Ru5NiAl6 in P4/mmm, Fe substituting for Ru (site 3 of 3), 1 in 20 by DFT (LDA) → density of states within about 0.4 eV of the Fermi level 0.652 states/eV per atom, spin polarisation near the Fermi level -7.46 %, largest spin moment on one atom 1.637 μB
tetragonal Nb2VMoCr8 in P-4m2, no. 115 by DFT-PBEsol → density of states within about 0.4 eV of the Fermi level 1.249 states/eV per atom, energy of mixing from NbVCr4 and NbMoCr4 in the F-43m structure 0.394 meV/atom
tetragonal Y4SiGeS2 in I-4m2, no. 119 by HSEsol → density of states within about 0.4 eV of the Fermi level 0.152 states/eV per atom
tetragonal Ag4Zn3 in I4/mmm, no. 139 by r²SCAN+D3(BJ)-ATM (remark: doubtful) → density of states within about 0.4 eV of the Fermi level 0.274 states/eV per atom
rhombohedral Bi2AsTe in R-3m, no. 166, neutral He_{i}, 32-atom supercell by DFT-PBEsol → density of states within about 0.4 eV of the Fermi level 0.495 states/eV per atom
cubic TaMn2Ga in Fm-3m, no. 225 by DFT-PBEsol → density of states within about 0.4 eV of the Fermi level 0.770 states/eV per atom, spin polarisation near the Fermi level -73.93 %, largest spin moment on one atom 1.134 μB
tetragonal Ti2CuH2 in I4/mmm, no. 139 by AM05 → density of states within about 0.4 eV of the Fermi level 0.726 states/eV per atom
Nb3CN2 in P-6m2 by DFT-r2SCAN → density of states within about 0.4 eV of the Fermi level 0.389 states/eV per atom
tetragonal Pd6CuGa in P4/mmm, no. 123 by SOGGA → density of states within about 0.4 eV of the Fermi level 0.920 states/eV per atom
hexagonal CaY2Ag6 in P6/mmm, no. 191, neutral Y_{Ag}, 27-atom supercell by r²SCAN+D3(BJ)-ATM → density of states within about 0.4 eV of the Fermi level 0.602 states/eV per atom
hexagonal MgHf2C in P63/mmc, no. 194 by LAK → density of states within about 0.4 eV of the Fermi level 0.533 states/eV per atom
Mo3Co3Al2 in R32, In substituting for Al, 1 in 8 by BEEF-vdW → density of states within about 0.4 eV of the Fermi level 0.923 states/eV per atom
trigonal Sr3Si5 in P31m, no. 157, neutral V_{Si} (8-fold site), 48-atom supercell by DFT-r2SCAN → density of states within about 0.4 eV of the Fermi level 0.286 states/eV per atom
tetragonal RhPd2Cu9 in P4/mmm, no. 123, neutral V_{Cu} (site 3 of 4), 48-atom supercell by DFT-PBEsol → density of states within about 0.4 eV of the Fermi level 0.612 states/eV per atom
tetragonal pentatantalum trisilicide, Pb_{Si} (9-fold site), doped with 8.33% lead by DFT-HSE06 → density of states within about 0.4 eV of the Fermi level 0.304 states/eV per atom
cubic ZrIrPdAl in F-43m, no. 216, neutral Zr_{Pd}, 32-atom supercell by r²SCAN-L → density of states within about 0.4 eV of the Fermi level 0.617 states/eV per atom
orthorhombic V13Pd3 in Amm2, no. 38, neutral Vac_{V} (site 3 of 7), 32-atom supercell by DFT-r2SCAN → density of states within about 0.4 eV of the Fermi level 1.069 states/eV per atom
Au2Ag3In2 in C2/m by DFT (LDA) → density of states within about 0.4 eV of the Fermi level 0.270 states/eV per atom
FeGe2 in I4/mcm, Cr substituting for Fe, 1 in 8 by DFT-HSE06 (remark: doubtful: the run may have ended in a false, metastable or unconverged electronic or spin state) → density of states within about 0.4 eV of the Fermi level 0.261 states/eV per atom, spin polarisation near the Fermi level 13.28 %, net spin moment of the cell 17.04 μB
tetragonal Sr2Pt3Ga4Sn in P-4m2, no. 115, neutral V_{Ga} (site 1 of 3), 30-atom supercell by r²SCAN+D3(BJ)-ATM → density of states within about 0.4 eV of the Fermi level 0.413 states/eV per atom
Hf3Rh2NiInAl2 in Cm, neutral Rh vacancy, 27-atom cell by OFR2 → density of states within about 0.4 eV of the Fermi level 0.519 states/eV per atom
tetragonal Sr2CaAg2 in P4/mbm, no. 127, Eu_{Sr}, 1 out of 12 by DFT-r2SCAN → density of states within about 0.4 eV of the Fermi level 0.735 states/eV per atom, spin polarisation near the Fermi level 14.87 %, net spin moment of the cell 7.623 μB, largest spin moment on one atom 7.025 μB
tetragonal FePtPdCu in I-4m2, no. 119, neutral Pd_{Pt}, 32-atom supercell by DFT (LDA) → density of states within about 0.4 eV of the Fermi level 0.713 states/eV per atom, spin polarisation near the Fermi level -53.52 %, net spin moment of the cell 30.54 μB, largest spin moment on one atom 3.082 μB
B2 ruthenium aluminide in Pm-3m, no. 221 by optB86b-vdW → density of states within about 0.4 eV of the Fermi level 0.767 states/eV per atom